| formula | space group | system | method | remark | result |
|---|---|---|---|---|---|
| amorphous SiO2 film surface with an areal OH density of 4.1/nm² | - | dimethylbis(methylcyclopentadienyl)hafnium adsorbed on a full inhibitor layer of (dimethylamino)trimethylsilane (bound by SiMe3(NMe2) + H* → SiC3H9* + C2H7N; 2.8 per nm²), 1.45 nm² cell | transition-state theory on optB88-vdW//r²SCAN+rVV10 | not checked against measurements; one patch of a glass that a learned potential made; the slab has a lower form; with estimated vibrations | base-10 logarithm of the rate constant for desorption of the intact molecule in s⁻¹ at 150 °C 9.2; base-10 logarithm of the rate constant for desorption of the intact molecule in s⁻¹ at 250 °C 11.0; base-10 logarithm of the rate constant for desorption of the intact molecule in s⁻¹ at 350 °C 12.1 |
| monoclinic hafnium dioxide | P2_1/c | tantalum interstitial, net spin 0 μB at charge +1 and 1 μB at charge 0 | r²SCAN + one-dimensional multiphonon theory with HSE06 coupling | from an extrapolated curve; near or past the s-wave limit, so it only shows fast capture; such values missed their lab check badly, and real capture can be far faster | electron capture cross-section σ_n at 300 K via direct multiphonon emission, defect charge q = +1 before capture 6.2e-14 cm² |
| Zr interstitial inside the layer of free-standing monolayer 1T-ZrS2 | - | - | HSE06 | the same atoms are lower as another defect; such sites, shapes and spins missed their lab check | total spin magnetization for charge state +2 0.0 Bohr magnetons; total spin magnetization for charge state +1 1 Bohr magnetons; total spin magnetization for charge state 0 0.0 Bohr magnetons |
| bare (111) surface of cubic bixbyite Y2O3 | - | C atom (in C2H3O2; bonded to 2 O and C) of reacted acetic acid (split into C2H3O2 (on Y) and H (on O)), coverage 0.52 per nm² | r²SCAN on r²SCAN+rVV10 geometries | other products may be lower | Q_Bader of C (ground state) 1.64 e |